Simulation summary

Fe3GaAl (#166) | r2SCAN+DMFT at 600 K with a fixed double counting | paramagnetic DMFT electronic thermal conductivity at 600 K: 9.8 W/m·K
FeCoSi4 (Cmce), double counting: fixed, bands: r2scan, kelvin: 600 | r2SCAN+DMFT at 600 K with a fixed double counting (remark: with mostly assumed scattering) | paramagnetic DMFT electronic thermal conductivity at 600 K: 10.5 W/m·K